Simulation summary

compound	space group	case	theory	remark	result	lab value
Ge (germanium)	-	substitutional P next to the O interstitial	DFT-HSE06	-	net spin moment at charge +1 0 Bohr magnetons	-
Sc4MgRh5	P4/mmm	(100) surface, ending in Sc4Mg over 5 Rh	DFT-r2SCAN	-	vacuum work function 3.3 eV	-
Bi2SeS2	Immm	(101) surface, ending in half a plane of Se over S, from the bulk band edges	r2SCAN+rVV10	-	VBM depth below vacuum 5.6 eV	-
La4O4Se2S	Amm2	(100) surface, ending in half a plane of LaO over Se, from the bulk band edges	DFT-HSE06	-	E_vac − E_CBM 2.6 eV	-
LiH	Fm-3m	Cd on Li's site	DD-RSH-CAM	further charges may be stable	(1+/1-) transition level above the valence band 4.55 eV; (1+/1-) transition level below the conduction band 0.54 eV	-
(1-11)-oriented La2MgMoO6 surface	P-1	terminated by 2 O over O, from the bulk band edges	DFT-HSE06	-	VBM depth below vacuum 4.7 eV	-
wurtzite boron phosphide	-	B monovacancy	r2SCAN with HSE06 band edges	further charges may be stable	300 K emission peak width (FWHM) for capture of a CBM electron by the 0 charge state 0.24 eV	-
ZnSe (zinc selenide)	R3m	(11-20) surface, terminated by ZnSe over ZnSe, from the bulk band edges	DFT-r2SCAN	-	E_vac − E_CBM 4.0 eV	ZnSe (cubic, F-43m): electron affinity = 4.09 eV
SrRu4Sb12	Im-3	neutral Sr vacancy, Sr-rich	DFT-r2SCAN	-	formation energy before relaxation 3.94 eV; change in net magnetic moment 0.0 Bohr magnetons	-
o-hafnium oxide	Pca21	O-site F next to Hf-site Mg	DFT-r2SCAN	the host may rearrange around F_O–Mg_Hf(+1)	metastable (1+/0) donor level above the valence band 0.21 eV	-
(11-1)-oriented Cu2B2SeS3 surface	C2	terminated by S over CuB, from the bulk band edges	DFT-HSE06	-	E_vac − E_CBM 3.1 eV	-
MgCrO4	Cmcm	(110) surface, ending in O over Cr and 2 O, from the bulk band edges	DFT-r2SCAN	-	E_vac − E_CBM 7.3 eV	-
Na2Sb4O7	C2/c	H interstitial	r2SCAN with HSE06 band edges	further charges may be stable	(1+/1-) transition level above the valence band 2.64 eV; (1+/1-) transition level below the conduction band 1.40 eV	-
(001)-oriented SbAsO4 surface	P21/m	terminated by Sb over 2 O, from the bulk band edges	r2SCAN+rVV10	-	E_vac − E_CBM 2.6 eV	-
(001)-oriented BiPd2O4 surface	P-1	terminated by a half-occupied layer of Pd over BiO	DFT-r2SCAN	-	outward shift δz of outer Pd atoms with respect to mid-slab -0.06 Å	-
MnN	F-43m	(110) surface, ending in MnN over MnN	DFT-r2SCAN	-	surface energy γ 1.4 J/m^2	-
BaSi2 (barium disilicide)	P6/mmm	(10-11) surface, terminated by Si over Ba	DFT-r2SCAN	-	azimuthally averaged tensile surface stress 1.2 N/m	-
V2B3	Cmcm	neutral V vacancy, site 4c at 0 0.07 0.25, V-rich	DFT-r2SCAN	-	formation energy before relaxation 3.07 eV; change in net magnetic moment 0.0 Bohr magnetons	-
(20-1)-oriented Ba2RuO2Se2 surface	C2/m	terminated by Ba over O	DFT-r2SCAN	-	outward shift δz of outer Ba atoms with respect to mid-slab -0.26 Å	-
(112)-oriented Sr2MgGa7 surface	P-4m2	terminated by 2 Ga over Sr2MgGa3	DFT-r2SCAN	-	surface energy γ 0.8 J/m^2	-
α-quartz germanium dioxide	-	diffusion of interstitial Mg, q=+2	DFT-HSE06	-	energy barrier for migration along [0 0 1] 0.14 eV	-
(103)-oriented MgMn2Se3 surface	Immm	terminated by MgMn2Se3 over MgMn2Se3	DFT-r2SCAN	-	calculated surface gap 1.69 eV	-
bixbyite In2O3	Ia-3	Ge on In's site next to Zn on In's site	DFT-HSE06	the host may rearrange around Zn_In(+1)	association energy for Fermi level at the host's own trapped hole's level (positive if bound) -0.29 eV	-
Ga2O3	-	Cl migration by the vacancy mechanism, β-phase, on O's site, paired with a vacancy of O, charge +1	DFT-r2SCAN	this method missed its lab check	migration energy barrier in the [0 1 0] direction 3.76 eV	-